Simulation summary

[r²SCAN+rVV10] monoclinic BiO(NO₃) [Cm]: cell volume per atom = 13 A^3/atom
[r²SCAN+rVV10] orthorhombic InSnCl₃ [Cmcm]: cell volume per atom = 29 A^3/atom
[r²SCAN+rVV10] rhombohedral (H₃O)Cl [R3m]: cell volume per atom = 11 A^3/atom
[r2SCAN] hexagonal BaRhPdPt₃ [P-6m2]: cell volume per atom = 19 A^3/atom